First-principles data

alpha-cristobalite SiO₂ (101) surface, single silanol coverage 4.9 /nm², reaction O-GaEt2* + O3 → O-GaEt(CH2CH2-OOOH)* (oxidant's insertion; following O-H* + GaEt3 → O-GaEt2* + C2H6; the grafted Ga is bonded to one O and one OH of the surface), 1.63 nm² slab cell by transition-state theory on ωB97M-V//r²SCAN+rVV10 (remark: not checked against measurements; a higher saddle may lie on the way; a lower path may exist; an electron probably moves on adsorption; one determinant describes ozone poorly; the surface has already gained unpaired spins) => log10 k (s⁻¹) for barrier crossing from the adsorbed state, 100 °C -2.3, log10 k (s⁻¹) for barrier crossing from the adsorbed state, 200 °C 0.7, log10 k (s⁻¹) for barrier crossing from the adsorbed state, 300 °C 2.6, log10 k (s⁻¹) for barrier crossing from the adsorbed state, 400 °C 3.9